Calculated properties

carbon [Fd$\bar{3}$m], Au substitutional (AuC), defect charge -1, total spin 1, approximate point group C3v; HSE06 hybrid DFT; net spin on all the Au atoms 0.48 electrons; net spin on all the C atoms 1.52 electrons
clean (110) surface of molybdenum, band of the C-C stretch of CH bonded to two C and two Mo (mixed with the bend of CH bonded to two C and three Mo; bend of CH bonded to two C and two Mo; one mode per cell) at the reacting site after the step Pt(MeCp)Me3 → Pt(MeCp)Me2* + Me*, slab model with a cell area of 1.1 nm²; rev-vdW-DF2 (remark: such values missed their lab check in r2SCAN+rVV10; other bonds also changed, which the equation doesn't show; the product may have lower forms); harmonic wavenumber 860 cm-1
gaseous [InH3]2, name: indium trihydride dimer; G0W0@ωB97X-D3(BJ)//ωB97X-D3(BJ); binding energy of occupied level 1 (counted from the highest, with levels of like energy grouped) 10.8 eV
alpha-Al2O3 [R-3c], C on O's site next to Si on Al's site, charge 0, spin 1/2, about C1 symmetry, nucleus: Al with 5 O at 1.88 to 2.02 Å and 1 C at 1.92 Å, 1.92 Å from the atom with the most spin; DD-PBE0 on HSE06 geometries (remark: the isotropic part lacks core polarization); isotropic ²⁷Al hyperfine coupling a -19.6 MHz; axial ²⁷Al hyperfine coupling b (A∥ = a + 2b) 2.79 MHz
Ru(0001)/double-layer graphene coincidence interface containing Sn, solute coverage of one atom per 0.82 nm², surface unit cells matched 13:16, relative rotation 13.9°, -1% and -1% strain on graphene; r²SCAN+rVV10 (remark: not checked against measurements; an idealized interface, with no sites tried inside the graphene); free-surface segregation energy from a substitutional site in bulk Ru (negative if bound) (solute on the Ru fracture surface) -2.54 eV
La$_{2}$Si$_{2}$O$_{7}$ with an amorphous structure, reaction La-O + H2 → La-H + H-O of one molecule with one La-O bond, lowest obtained in a survey of bonds of the same type; r²SCAN+rVV10 (remark: this method missed its lab check on reaction energies; a learned potential made the glass; the search is unsure in glasses with a metal; the attacked bond doesn't fully break); reaction energy (from the free gas and the empty glass, negative if favourable) -0.24 eV
gas-phase ligand-exchange reaction SnCl$_{4}$ + GeH$_{4}$ → SnHCl$_{3}$ + GeH$_{3}$Cl; ωB97X-D3(BJ); Sn-Cl distance (reacting bond in the first reactant) 2.28 Å; Sn-Cl Mayer bond order (reacting bond in the first reactant) 1.04; Hirshfeld charge on the Sn in the first reactant 0.56 e; Ge-H distance (reacting bond in the second reactant) 1.53 Å; Ge-H Mayer bond order (reacting bond in the second reactant) 0.96; Hirshfeld charge on the Ge in the second reactant 0.24 e
SiH$_{2}$Cl$_{2}$ on CoSi(100) with mixed Co/Si termination and an iPr-dad precoverage of 0.6 per nm², 1.56 nm² cell, iPr-dad: 1,4-diisopropyl-1,4-diazabutadiene; optB88-vdW//rev-vdW-DF2 (remark: the same calculation in rev-vdW-DF2 missed its lab check on clean surfaces; an adsorbed state may be short-lived); adsorption energy (negative if bound) -1.90 eV